First-principles data

[DFT-PBEsol] Ge5Sn7 (#8): density of states within about 0.4 eV of the Fermi level = 0.154 states/eV per atom
[DFT-PBEsol] InBP2 (#160), S_{P} (4-fold site), substitution level 1/14: density of states within about 0.4 eV of the Fermi level = 0.190 states/eV per atom
[DFT-PBEsol] PtNiPd6Ge4Si4 (#8): density of states within about 0.4 eV of the Fermi level = 0.274 states/eV per atom, energy of mixing from Pd3NiGe2Si2 and Pd3PtGe2Si2 in the Pm structure = 0.174 meV/atom
[PBE+D3(BJ)] vanadium rhenium sulfide (VReS4) (#187), Sb_{S} (next to 3 Re), 25% Sb-doped: density of states within about 0.4 eV of the Fermi level = 0.421 states/eV per atom, spin polarisation near the Fermi level = -15.16 %, net spin moment of the cell = 0.453 μB, largest spin moment on one atom = 0.420 μB
[DFT-PBEsol] SnVSeS3, atomically thin sheet (remark: doubtful: the average over energy may be far from the value at the Fermi level itself, and can even change the other way): density of states within about 0.4 eV of the Fermi level = 0.468 states/eV per atom
[DFT-PBEsol] zirconium tantalum carbide (ZrTa2C3) (#164), Va_{Ta}⁰, supercell of 24 atoms: density of states within about 0.4 eV of the Fermi level = 0.259 states/eV per atom
[DFT-PBE] GeBiTe2 (#166), Va_{Bi}⁰, supercell of 28 atoms (remark: doubtful): density of states within about 0.4 eV of the Fermi level = 0.372 states/eV per atom
[r²SCAN+SOC] PtAgCu3 intermetallic (#160), Pt_{Ag}⁰, supercell of 35 atoms: density of states within about 0.4 eV of the Fermi level = 0.359 states/eV per atom
[DFT-PBEsol] L11 CuNi, H_{i}⁰, supercell of 32 atoms (remark: doubtful): density of states within about 0.4 eV of the Fermi level = 1.034 states/eV per atom, spin polarisation near the Fermi level = -11.78 %
[rev-vdW-DF2] TaWSeTe3 (#156) (remark: doubtful): density of states within about 0.4 eV of the Fermi level = 0.470 states/eV per atom
[GFN1-xTB (tight binding)] ordered NbWS3.5Se0.5 (#6), Va_{S}⁰ (site 2 of 7), supercell of 24 atoms: density of states within about 0.4 eV of the Fermi level = 0.465 states/eV per atom
[SCAN] ordered Ge0.875Si0.125 (#146), In_{Si}, substitution level 1/4 (remark: doubtful: the average over energy may be far from the value at the Fermi level itself, and can even change the other way): density of states within about 0.4 eV of the Fermi level = 0.161 states/eV per atom
[RPBE] Ni3RuSi8 (Pm-3m) (remark: doubtful): density of states within about 0.4 eV of the Fermi level = 0.245 states/eV per atom
[PW91] titanium copper oxide (Ti4Cu2O) (#216): density of states within about 0.4 eV of the Fermi level = 1.028 states/eV per atom
[DFT-PBE] Co3Ti3GeSi2 (#189), As_{Si}, 16.7% As-doped: density of states within about 0.4 eV of the Fermi level = 0.716 states/eV per atom
[PW91] Hf2MoWO10 (Cm) (remark: doubtful: the average over energy may be far from the value at the Fermi level itself, and can even change the other way): density of states within about 0.4 eV of the Fermi level = 0.030 states/eV per atom
[DFT-PBEsol] Sc2Sr2CAs2 (#187): density of states within about 0.4 eV of the Fermi level = 0.360 states/eV per atom
[optB88-vdW] MgPtO2 (R-3m): density of states within about 0.4 eV of the Fermi level = 0.730 states/eV per atom
[DFT-PBEsol] ZrSc3InGa intermetallic (#156): density of states within about 0.4 eV of the Fermi level = 1.092 states/eV per atom
[DFT-PBE] Nb2W4Ta intermetallic (#42): density of states within about 0.4 eV of the Fermi level = 0.613 states/eV per atom
[DFT-r2SCAN] ordered Sr0.5Ca0.5Mg2 (#186) (remark: doubtful): density of states within about 0.4 eV of the Fermi level = 0.683 states/eV per atom
[DFT-PBE] eta2-CuAl, Co_{Cu} (site 3 of 3), substitution level 1/15: density of states within about 0.4 eV of the Fermi level = 0.226 states/eV per atom
[DFT-PBEsol] alpha-tin (#227): density of states within about 0.4 eV of the Fermi level = 0.089 states/eV per atom
[DFT-PBE] Li4MoFe3P4 (Amm2): density of states within about 0.4 eV of the Fermi level = 0.496 states/eV per atom, spin polarisation near the Fermi level = -29.65 %, largest spin moment on one atom = 1.397 μB
[DFT-PBEsol] pyrite-type platinum dibismuthide, Bi_{i}⁰, supercell of 24 atoms: density of states within about 0.4 eV of the Fermi level = 0.423 states/eV per atom
[DFT-PBE] body-centered tetragonal indium, Cd_{In}, substitution level 1/27: density of states within about 0.4 eV of the Fermi level = 0.411 states/eV per atom
[DFT-PBE] ordered Zr0.5Ti0.5WSi2 (#25): density of states within about 0.4 eV of the Fermi level = 0.515 states/eV per atom
[WC] AlGa3N3As (#156), Va_{N}⁰ (site 3 of 3), supercell of 32 atoms: density of states within about 0.4 eV of the Fermi level = 0.192 states/eV per atom
[DFT-PBEsol] lithium titanium oxide (LiTi2O4) (#44), N_{O} (site 3 of 4), substitution level 1/20 (remark: doubtful: the average over energy may be far from the value at the Fermi level itself, and can even change the other way): density of states within about 0.4 eV of the Fermi level = 0.226 states/eV per atom
[DFT-PBE] Ni2In3 intermetallic (#164), Sn_{In} (6-fold site), substitution level 1/18: density of states within about 0.4 eV of the Fermi level = 0.350 states/eV per atom
[DFT-PBE] Ag11CuSn4 intermetallic (#25), Ge_{Sn} (site 1 of 4), 25% Ge-doped: density of states within about 0.4 eV of the Fermi level = 0.257 states/eV per atom
[DFT-PBE] CsCl-type ruthenium aluminide, Va_{Al}⁰, supercell of 32 atoms: density of states within about 0.4 eV of the Fermi level = 0.873 states/eV per atom